First-principles data

We ran r²SCAN+rVV10 on the band of the antisymmetric deformation of GeH3 bonded to Si (2 modes per cell) at the reacting site after the step GeH4(g) → GeH3* + H* (at the two atoms of one dimer (bare Si and bare Si)) on clean Si0.5Ge0.5(001)-2×1 (supercell cross-section 2.5 nm²) (remark: the product may have lower forms) and found that its harmonic wavenumber (intensity-weighted mean) is 877 cm-1 and its harmonic wavenumber with D in place of H is 624 cm-1.

When a B atom occupying a Si lattice site paired with a P atom occupying a Si lattice site in quartz (SiO₂) (space group P3₂21, trigonal) (charge 0, C1 symmetry, local vibrational mode: the 4th highest of 6, mainly a stretch of O-P, in a phonon gap) is calculated with DFT-r2SCAN (remark: its lab check passed, but had no case like this), the harmonic wavenumber is 1005 cm-1 and the harmonic wavenumber (¹⁸O in place of ¹⁶O at an O 1.58 Å from the defect's P) is 975 cm-1.

We ran r²SCAN+rVV10 on the band of the symmetric Si-H stretch of SiH3 bonded to Ge (one mode per cell) at the reacting site after the step Si2H6(g) → SiH3* + SiH3* (at the two atoms of one dimer (bare Si and bare Ge)) on H/Si(001)-(2×1) (fully covered apart from the reacting sites) (supercell cross-section 2.4 nm²) (remark: the product may have lower forms) and found that its harmonic wavenumber is 2200 cm-1, its anharmonic wavenumber (Morse estimate) is 2124 cm-1 and its harmonic wavenumber with D in place of H is 1565 cm-1.

We ran DFT-PBEsol on substitutional Sb paired with an interstitial H atom in Ge (at the measured lattice, charge 0, C3v symmetry, local vibrational mode: the 2nd highest of 2, a bend or wag of H across its bond to Ge, 2-fold degenerate) (remark: the cell may be too small) and found that its harmonic wavenumber (64-site cell, one k-point) is 703 cm-1.

When the band of the P-H stretch of PH bonded to two In and P (4 modes per cell) on InP(100)-(2×2), ending in P dimers with one H each (supercell cross-section 1.4 nm²) is calculated with DFT-PBEsol, the harmonic wavenumber (intensity-weighted mean) is 2321 cm-1.

When gaseous IrHCl⁻ (triplet, anion of: chlorohydridoiridium) is calculated with ωB97X-D3(BJ), the harmonic wavenumber (mode 1 of 4 in ascending order) is 291 cm-1, the harmonic wavenumber (mode 2 of 4 in ascending order) is 408 cm-1, the harmonic wavenumber (mode 3 of 4 in ascending order) is 410 cm-1 and the harmonic wavenumber (mode 4 of 4 in ascending order) is 1974 cm-1.

We ran RPBE at r²SCAN's lattice on interstitial H in β-Si3N4 (space group P63/m) (charge +1, C3 symmetry, local vibrational mode: the 2nd highest of 3, a bend or wag of H across its bond to N, 2-fold degenerate) and found that its harmonic wavenumber is 1348 cm-1.

We ran rev-vdW-DF2 on the band of the Hf-Cl stretch of Cl bonded to Hf (one mode per cell) at the reacting site after the step HfCl4 → HfCl3* + Cl* on bare (1̄11) surface of monoclinic HfO₂ (supercell cross-section 1.3 nm²) (remark: such values missed their lab check in r2SCAN+rVV10; the product may have lower forms) and found that its harmonic wavenumber is 389 cm-1.

When interstitial C next to interstitial H in 4H-SiC (space group P63mc) (4H polytype, charge +1, Cs symmetry, local vibrational mode: the 5th highest of 6, mostly of atoms other than the defect's H and C) is calculated with DFT-r2SCAN (remark: may lie within the host's longitudinal optical band), the harmonic wavenumber is 968 cm-1.

When the band of the symmetric N-H stretch of weakly hydrogen-bonded NH2 bonded to Al (3 modes per cell) at the reacting site after the step N-H* + HfCl4 → N-HfCl3* + HCl on AlN(101̄0) surface with each top-layer Al capped by one NH₂ and each top-layer N by one H (supercell cross-section 0.9 nm²) is calculated with DFT-PBEsol (remark: the product may have lower forms), the harmonic wavenumber (intensity-weighted mean) is 3354 cm-1.

When gaseous RuF3 (name: ruthenium trifluoride) is calculated with ωB97X-D3(BJ), the harmonic wavenumber (mode 1 of 6 in ascending order) is 134 cm-1, the harmonic wavenumber (mode 2 of 6 in ascending order) is 157 cm-1, the harmonic wavenumber (mode 3 of 6 in ascending order) is 197 cm-1, the harmonic wavenumber (mode 4 of 6 in ascending order) is 646 cm-1, the harmonic wavenumber (mode 5 of 6 in ascending order) is 685 cm-1 and the harmonic wavenumber (mode 6 of 6 in ascending order) is 697 cm-1.

When a gain peak (mostly the O-H stretch of OH bonded to Hf and Zr) in the infrared difference spectrum (after less before, reacting groups only, field normal to the surface, 20 cm-1 line width) of the step O-H* + HfCl4 → O-HfCl3* + HCl on hydroxylated m-ZrO₂(1̄11) with 4.5 bridging OH/nm² (supercell cross-section 1.3 nm²) is calculated with r²SCAN+rVV10 (remark: such values missed their lab check in r2SCAN+rVV10; the product may have lower forms), the harmonic wavenumber is 3802 cm-1.

We ran r²SCAN+rVV10 on the band of the O-H stretch of hydrogen-bonded OH bonded to two Al (the 2nd highest in wavenumber of 4 such; 3 modes per cell) at the reacting site before the step O-H* + O-MoF5* → (O)2MoF4* + HF (earlier: MoF6 binds at O-H and loses F as HF) on α-Al₂O₃(0001) (hydroxylated, bridging OH: 15.3 nm⁻²) (supercell cross-section 1.4 nm²) (remark: such values missed their lab check in r2SCAN+rVV10) and found that its harmonic wavenumber (intensity-weighted mean) is 3769 cm-1 and its harmonic wavenumber with D in place of H is 2744 cm-1.

When the band of the wag of CH2 bonded to C and S (mixed with the rock of CH3 bonded to C; one mode per cell) at the reacting site after the step EtSH → SEt* + H* (EtSH dissociates at a bond to H) on uncovered (111) face of copper (supercell cross-section 0.9 nm²) is calculated with rev-vdW-DF2 (remark: such values missed their lab check in r2SCAN+rVV10; the product may have lower forms), the harmonic wavenumber is 1209 cm-1.

When an Al atom occupying a Ga lattice site paired with a Si atom occupying a Ga lattice site in InGaZnO₄ (space group P2/m, monoclinic) (Ga and Zn ordered in rows, charge +1, C1 but nearly Cs symmetry, local vibrational mode: the 3rd highest of 6) is calculated with DFT-r2SCAN (remark: its lab check passed, but had no case like this), the harmonic wavenumber is 821 cm-1 and the harmonic wavenumber (³⁰Si in place of ²⁸Si at the defect's Si) is 817 cm-1.

When an O atom occupying a S lattice site paired with a Ta atom occupying a Mo lattice site in 2H-MoS₂ (2H polytype, at the measured lattice, charge -1, Cs symmetry, local vibrational mode: the highest of 3) is calculated with DFT-PBEsol, the harmonic wavenumber is 538 cm-1.

When gaseous WO(OH) (name: hydroxooxotungsten) is calculated with ωB97X-D3(BJ), the harmonic wavenumber (mode 1 of 6 in ascending order) is 154 cm-1, the harmonic wavenumber (mode 2 of 6 in ascending order) is 442 cm-1, the harmonic wavenumber (mode 3 of 6 in ascending order) is 516 cm-1, the harmonic wavenumber (mode 4 of 6 in ascending order) is 706 cm-1, the harmonic wavenumber (mode 5 of 6 in ascending order) is 1040 cm-1 and the harmonic wavenumber (mode 6 of 6 in ascending order) is 3966 cm-1.

When an Al atom occupying a Ga lattice site paired with an interstitial F atom in GaN (charge +1, Cs symmetry, local vibrational mode: the 2nd highest of 7) is calculated with PBEsol at r²SCAN's lattice (remark: may lie within the host's longitudinal optical band), the harmonic wavenumber is 751 cm-1.